DFT results

When neutral interstitial lutetium in Ba2Cu3LuO6 (P4/mmm, No. 123) (48-atom simulation cell) is calculated with r²SCAN, the density of states within about 0.4 eV of the Fermi level is 0.174 states/eV per atom.
We ran GGA-PBEsol on an oxygen-on-nitrogen substitution in zinc-blende manganese mononitride (on 1 of 16 sublattice sites) and found that its density of states within about 0.4 eV of the Fermi level is 0.936 states/eV per atom, its spin polarisation near the Fermi level is -42.57 %, its net spin moment of the cell is 16.63 μB and its largest spin moment on one atom is 1.880 μB.
We ran r²SCAN on N5Nb4Ta (P-6m2, No. 187) and found that its density of states within about 0.4 eV of the Fermi level is 0.090 states/eV per atom.
When nickel is calculated with AM05, the density of states within about 0.4 eV of the Fermi level is 1.610 states/eV per atom, the spin polarisation near the Fermi level is -66.84 % and the largest spin moment on one atom is 0.636 μB. In experiments on it, the ordered moment is 0.6 μB (fcc, for Ni, 0 K, neutron diffraction).
We ran GGA-PBE on a bismuth-on-germanium substitution in As2BeGe (R3m, No. 160) (on 1 of 7 sublattice sites) and found that its density of states within about 0.4 eV of the Fermi level is 0.119 states/eV per atom.
When Sb substituting for Ge in Sn2GeSi (Pmm2) (25% Sb) is calculated with PBE+D3, the density of states within about 0.4 eV of the Fermi level is 0.180 states/eV per atom.
We ran MS2 on Co4NbTi (F-43m, No. 216) and found that its density of states within about 0.4 eV of the Fermi level is 1.325 states/eV per atom.
When an aluminum-on-silicon substitution in CGe3Si4 (P-43m, No. 215) (dopant: Al, 25%) is calculated with DFT-LDA, the density of states within about 0.4 eV of the Fermi level is 0.263 states/eV per atom.
We ran optB88-vdW on P substituting for Ge in GeSi4C (P3m1) (1 in 4) and found that its density of states within about 0.4 eV of the Fermi level is 0.150 states/eV per atom.
When a neutral cobalt vacancy defect (next to 8 Al, 1 Co and 1 Rh) in Al10Co3PtRh (Pm, No. 6) (30-atom simulation cell) is calculated with r²SCAN, the density of states within about 0.4 eV of the Fermi level is 0.382 states/eV per atom.
We ran r²SCAN+D3(BJ) on a neutral nitrogen vacancy defect (next to 2 Ti and 4 Zr) in N3Ti2Zr (I4/mmm, No. 139) (30-atom simulation cell) and found that its density of states within about 0.4 eV of the Fermi level is 0.402 states/eV per atom.
We ran RPBE on NNbTa (P3m1, No. 156) and found that its density of states within about 0.4 eV of the Fermi level is 0.414 states/eV per atom.
We ran GGA-PBE on Ga4P3N (P-43m) (remark: doubtful) and found that its density of states within about 0.4 eV of the Fermi level is 0.033 states/eV per atom.
We ran GGA-PBEsol on C3NbTaTi (P-3m1, No. 164) and found that its density of states within about 0.4 eV of the Fermi level is 0.315 states/eV per atom.
We ran optB88-vdW on a neutral carbon interstitial in elemental manganese (Fm-3m, No. 225) (27-atom simulation cell) (remark: doubtful) and found that its density of states within about 0.4 eV of the Fermi level is 1.418 states/eV per atom.
We ran PBE+D3(BJ) on AgNaSn (P63/mmc, No. 194) and found that its density of states within about 0.4 eV of the Fermi level is 0.371 states/eV per atom.
When a copper-on-nickel substitution (site 2 of 2) in MgNi4S8 (R-3m, No. 166) (on 1 of 8 sublattice sites) is calculated with r²SCAN, the density of states within about 0.4 eV of the Fermi level is 0.470 states/eV per atom.
We ran vdW-DF-C09 on a gold-on-magnesium substitution (site 1 of 2) in Ag2Li3Mg3 (Amm2, No. 38) (dopant: Au, 8.33%) and found that its density of states within about 0.4 eV of the Fermi level is 0.349 states/eV per atom.
When Pt2Al3 (P-3m1) (under -0.8% of biaxial strain in the (0001) plane) is calculated with r²SCAN, the density of states within about 0.4 eV of the Fermi level is 0.170 states/eV per atom.
We ran GGA-PBEsol on CaGaN (P4/nmm, No. 129) (remark: doubtful: the k-mesh, or the interpolation on it, may be too coarse) and found that its density of states within about 0.4 eV of the Fermi level is 0.163 states/eV per atom.
When Se substituting for As in Ga4As3N (P-43m) (1 in 12) is calculated with GGA-PBEsol, the density of states within about 0.4 eV of the Fermi level is 0.080 states/eV per atom.
We ran GGA-PBEsol on HgFeAl4S8 (F-43m) and found that its density of states within about 0.4 eV of the Fermi level is 0.202 states/eV per atom, its spin polarisation near the Fermi level is -97.70 % and its largest spin moment on one atom is 3.244 μB.
We ran DFT-LDA on LaB6 (Pm-3m) and found that its density of states within about 0.4 eV of the Fermi level is 0.136 states/eV per atom.
We ran vdW-DF-cx on Cd3O5Zn2 (R-3m, No. 166) and found that its density of states within about 0.4 eV of the Fermi level is 0.024 states/eV per atom.